| Compound | Theory | Result |
|---|---|---|
| Pnma NiGe(001) on Pm-3m NdCd(100) | r2SCAN+rVV10 | work of separation 3.25 J/m²; shortest distance across 2.84 Å; contact potential 1.74 eV |
| Fm-3m NiO(100) on C2/m SrBi2O4(100) | r2SCAN+rVV10 | work of separation 0.595 J/m²; shortest distance across 2.28 Å; interface dipole 0.897 eV |